Calculated properties

## MoAl₅ in R3̄c, substitutional tungsten on the molybdenum site (WMo), on 1 of 8 sublattice sites
optB88-vdW results
density of states within about 0.4 eV of the Fermi energy: 0.255 states/eV per atom